- La4RhZn3 in P4/mmm: DFT-r2SCAN states at the Fermi level 0.98 per eV per atom
- Sr3Ni2Si3 in Cmcm: DFT-r2SCAN states at the Fermi level 0.59 per eV per atom
- monoclinic Ga2In5Au12 in C2/m: DFT-r2SCAN states at the Fermi level 0.25 per eV per atom
- tetragonal Ru3V2Sc in P4/mmm: DFT-r2SCAN states at the Fermi level 0.71 per eV per atom
- orthorhombic Pt5Ni6Ge in Immm: DFT-r2SCAN states at the Fermi level 1.11 per eV per atom
- Ca5LaPt6 in Cmmm: DFT-r2SCAN states at the Fermi level 0.21 per eV per atom
- monoclinic Al3CuHf2 in Cm: DFT-r2SCAN states at the Fermi level 0.35 per eV per atom
- orthorhombic NpDyPo4 in Imm2: r2SCAN+rVV10 states at the Fermi level 0.40 per eV per atom
- orthorhombic Al4IrNiY2 in Amm2: DFT-r2SCAN states at the Fermi level 0.54 per eV per atom
- orthorhombic Cd2HgO3 in Imm2: DFT-r2SCAN states at the Fermi level 0.015 per eV per atom
- cubic ZnMoTi2 in Fm-3m: DFT-r2SCAN states at the Fermi level 1.01 per eV per atom
- tetragonal BiTaTi2 in P4/mmm: DFT-r2SCAN states at the Fermi level 0.75 per eV per atom